First-principles data

[r2SCAN] monoclinic NbCu4 (P2/m): net magnetic moment μ = 0.0 Bohr magnetons per atom
[r2SCAN] monoclinic ScRh3Al (C2/m): net magnetic moment μ = 0.0 Bohr magnetons per atom
[r2SCAN] rhombohedral Ca3AsP (R3c): net magnetic moment μ = 0.0 Bohr magnetons per atom
[r2SCAN] hexagonal CaAlSn (P63/mmc): net magnetic moment μ = 0.0 Bohr magnetons per atom
[r2SCAN+rVV10] Mn3RuGaSb5 (P3m1) (remark: the magnetic order is undecided): net magnetic moment μ = 1.1 Bohr magnetons per atom
[r2SCAN] tetragonal Y2Ge3N4 (P-4m2): net magnetic moment μ = 0.0 Bohr magnetons per atom
[r2SCAN] trigonal Tl6Ba6Hf4IrTa7O36 (P3m1): net magnetic moment μ = 0.0 Bohr magnetons per atom
[r2SCAN] monoclinic Zr3TaRu4B8 (Pm): net magnetic moment μ = 0.0 Bohr magnetons per atom
[r2SCAN+rVV10] BiGaZrO5 (Cc): net magnetic moment μ = 0.0 Bohr magnetons per atom
[r2SCAN+rVV10] monoclinic CaMg3Zn2Bi4 (C2/m): net magnetic moment μ = 0.0 Bohr magnetons per atom
[r2SCAN] corundum Ir2O3: net magnetic moment μ = 0.0 Bohr magnetons per atom
[r2SCAN] cubic Ho3Hf5Os8 (Pm-3m) (remark: 4f moments left out): net magnetic moment μ = 0.0 Bohr magnetons per atom
[PBEsol] cubic NbVMn4 (F-43m): net magnetic moment μ = 0.0 Bohr magnetons per atom
[r2SCAN] rhombohedral Al3OF7 (R3): net magnetic moment μ = 0.0 Bohr magnetons per atom
[r2SCAN] orthorhombic MgGa2SnO6 (Pna21): net magnetic moment μ = 0.0 Bohr magnetons per atom
[r2SCAN] orthorhombic Lu2ZnO4 (Pmc21): net magnetic moment μ = 0.0 Bohr magnetons per atom
[r2SCAN+rVV10] AgNiPS4 (I4/mcm): net magnetic moment μ = 0.0 Bohr magnetons per atom
[r2SCAN] monoclinic MnPdGe2 (P21/m): net magnetic moment μ = 0.0 Bohr magnetons per atom
[r2SCAN+U] triclinic Fe3MoO6 (P-1): net magnetic moment μ = 0.2 Bohr magnetons per atom
[r2SCAN] Y2Cu5Bi (Amm2): net magnetic moment μ = 0.0 Bohr magnetons per atom
[HSEsol] orthorhombic LiBaInP2 (Pmc21): net magnetic moment μ = 0.0 Bohr magnetons per atom
[r2SCAN] triclinic SrScCoRuAg (P-1) (remark: the magnetic order is undecided): net magnetic moment μ = 0.4 Bohr magnetons per atom
[vdW-DF-cx] triclinic Tl4Sb4TeS7 (P1): net magnetic moment μ = 0.0 Bohr magnetons per atom
[r2SCAN] Co2Si (Pnma): net magnetic moment μ = 0.5 Bohr magnetons per atom